DFT results

NiPtO3 (R3c), transition: Néel / r2SCAN+U fit to orders, Monte Carlo / Néel temperature T_N from a fit to the energies of magnetic orderings 58 K
orthorhombic Ti3Ta2V4WO20 (Cmmm), transition: Néel / r2SCAN+U fit to orders, Monte Carlo / Néel temperature T_N from a fit to the energies of magnetic orderings 84 K